DFT results

We ran PBEsol on HSE06 geometries on F on N's site next to a vacancy of Ga in wurtzite GaN (P63mc) (charge +2, spin 3/2, about Cs symmetry, nucleus: Ga with 4 N at 1.93 to 1.95 Å, 1.94 Å from the atom with the most spin, mean of 2 alike) (remark: a state with opposed spins is lower; the ground state is unsure) and found that its ⁶⁹Ga quadrupole coupling constant is 10.9 MHz and its integrated spin magnetization in the atom's Voronoi volume is -0.001 electrons.